Q: What does PBE give for the (010) surface of CdZn2SSe2 (Cm) (8.1 Å film)?
A: The ionisation energy is 5.81 eV.

Task: estimate the HSE06@PBE result for the (10-10) surface of InGaAlAs3 (P63mc) (10.6 Å film).
Answer: ionisation energy 5.19 eV